First-principles data

| crystal | symmetry | method | mean nearest-neighbour (NN) distance of zinc for a coordination number of 14 [angstrom] |
|---|---|---|---|
| Al3 Cd1 La6 Zn2 | Cmmm | r2SCAN | 3.532 |